First-principles data

At the r²SCAN+rVV10 level, the reaction Si-H* + InCl3 → Si-InCl2* + HCl (ligand exchange on a hydrogen-ended surface) on Si(100)-2×1 fully terminated by H–Si–Si–H dimers (simulation box cross-sectional area: 1.18 nm2) (remark: its k-points omit Γ, so the gap may be too wide) shows a computed gap of the thin slab with its surface states (before the step) of 1.69 eV.
At the HSE06-D3(BJ)//r²SCAN+rVV10 level, the reaction O-SiH3* + MeNH2 → O-SiH2(NHMe)* + H2 (co-reactant's ligand exchange; following O-H* + SiH3(NiPr2) → O-SiH3* + HNiPr2; the grafted Si is bonded to one O of the surface) on α-cristobalite SiO2(101) surface with 4.9 single silanol groups/nm² (simulation box cross-sectional area: 1.63 nm2) shows a computed gap of the thin slab with its surface states (before the step) of 7.51 eV, a highest occupied level of the slab (before the step, relative to vacuum) of -8.86 eV, a lowest unoccupied level of the slab (before the step, relative to vacuum) of -1.35 eV, a computed gap of the thin slab with its surface states (at the transition state) of 5.82 eV, a computed gap of the thin slab with its surface states (after the step, with any gaseous product gone) of 6.22 eV and a highest occupied level of the slab (after the step, with any gaseous product gone, relative to vacuum) of -7.33 eV.
According to HSE06-D3(BJ)//r²SCAN+rVV10, the reaction O-H* + InCl3 → O-InCl2* + HCl (first ligand exchange) on hydroxylated monoclinic HfO2(-111), with 2.3 terminal OH and 2.3 bridging OH per nm² (simulation box cross-sectional area: 1.31 nm2) has a computed gap of the thin slab with its surface states (before the step) of 5.93 eV, a highest occupied level of the slab (before the step, relative to vacuum) of -7.75 eV, a lowest unoccupied level of the slab (before the step, relative to vacuum) of -1.82 eV, a computed gap of the thin slab with its surface states (after the step, with any gaseous product gone) of 4.91 eV, a highest occupied level of the slab (after the step, with any gaseous product gone, relative to vacuum) of -7.73 eV and a lowest unoccupied level of the slab (after the step, with any gaseous product gone, relative to vacuum) of -2.82 eV.
At the HSE06-D3(BJ)//r²SCAN+rVV10 level, the etch step (*N)2(*NH)Si(CH3) + HF(g) → (*N)2(*NH)SiF + CH4(g) (HF replacing CH3) on β-phase Si3N4 (0001) surface functionalized with NH2 at 6.0 groups/nm² and NH at 6.0 groups/nm² (simulation box with 1.50 nm² in-plane area) shows a computed gap of the thin slab with its surface states (before the step) of 4.18 eV, a highest occupied level of the slab (before the step, relative to vacuum) of -4.92 eV, a lowest unoccupied level of the slab (before the step, relative to vacuum) of -0.74 eV, a computed gap of the thin slab with its surface states (after the step, with any gaseous product gone) of 4.37 eV, a highest occupied level of the slab (after the step, with any gaseous product gone, relative to vacuum) of -5.14 eV and a lowest unoccupied level of the slab (after the step, with any gaseous product gone, relative to vacuum) of -0.77 eV.